Calculated properties

monoclinic Br5Cs2Li3 (space group C2/m, #12)
functional: r2SCAN+rVV10, at 0 K, by one route
spontaneous polarisation: 0.0 μC/cm²

DyCuW2O8 (space group P-1)
functional: r2SCAN, at 0 K, by one route
spontaneous polarisation: 0.0 μC/cm²

rhombohedral strontium metaniobate (space group R3, #146)
functional: r2SCAN, at 0 K, by one route
spontaneous polarisation: 44.0 μC/cm²

tetragonal Ag2IInS2 (space group I-4m2, #119)
functional: r2SCAN+rVV10, at 0 K, by one route
spontaneous polarisation: 0.0 μC/cm²

hexagonal HgRb6Te4 (space group P6_3mc, #186)
functional: r2SCAN+rVV10, at 0 K, by one route
spontaneous polarisation: 0.2 μC/cm²

orthorhombic aluminium oxyhydroxide (space group Cmc2_1, #36)
functional: r2SCAN+D4, at 0 K, by one route
spontaneous polarisation: 24.6 μC/cm²

GaO(OH) (space group R3m)
functional: r2SCAN, at 0 K, by one route
spontaneous polarisation: 42.7 μC/cm²

rhombohedral Ca2Cl6LiNa (space group R3, #146)
functional: r2SCAN, at 0 K, by one route
spontaneous polarisation: 21.5 μC/cm²